First-principles data

formula; symmetry; system; theory; remark; result
NbTaCo6; P4/mmm; -; DFT (PBEsol); -; volume per atom 11.6 A^3/atom
4H-zinc sulfide; -; In_Zn center (site 2 of 2), dopant: In, 25%; DFT (r2SCAN); doubtful: the moment doesn't fit the electron count, so bands are partly filled on this k-mesh; "total magnetic moment per cell 0.840 μ_B; maximum local spin moment 0.153 μ_B"
Hg3Mg3SeS5; P31m; -; HSE06@PBE; -; computed bandgap 1.59 eV
scheelite SrWO4; I41/a; neutral W interstitial, 24-atom cell; HSE06@PBE; -; "computed largest spacing between adjacent energy levels near the Fermi level 2.738 eV; computed E_LUMO − E_HOMO 2.176 eV"